Simulation summary

- a-InGaZnO4 (low density, 4.75 g/cc), O atom (bonded to 1 In, 1 Ga and 1 Zn; to 2 In, 1 Ga and 1 Zn without the defect; 2.39 Å from the defect) at an O vacancy (charge +2; the missing O was bonded to 1 In, 1 Ga and 2 Zn; nearest metals Zn at 2.0 Å, Ga at 2.1 Å, Zn at 2.1 Å, In at 2.9 Å and Zn at 3.1 Å): LAK on r2SCAN geometries (remark: such values missed their lab check; a learned potential made the glass) ¹⁷O NMR quadrupolar coupling parameter C_Q 5.08 MHz